r2SCAN predicts that Cs4AuSe [I41/amd] has an interband part of Im ε(ω) at a photon energy of 3 eV of 1.9 and an interband part of Im ε(ω) at a photon energy of 5 eV of 4.1.
r²SCAN+rVV10 gives tin(II) hydrogen phosphate [P21/c] a theoretical E_g (direct) of 3.71 eV and a theoretical band gap with SOC of 3.68 eV.
r²SCAN+rVV10 predicts that C3H14FGe2InN2O7 [P-1] has a n(N 2p) per atom summed over filled states of 4.1, a nitrogen 2p band centre (filled states only, valence band top at zero) of -4.30 eV, a n(H 1s) per atom summed over filled states of 0.6, a hydrogen 1s band centre (filled states only, valence band top at zero) of -4.91 eV, a n(In 5s) per atom summed over filled states of 0.6 and an indium 5s band centre (filled states only, valence band top at zero) of -4.63 eV.
HSE06 predicts that Na3Pu3VS8 [R-3m] has a theoretical band gap in one spin channel of 3.41 eV.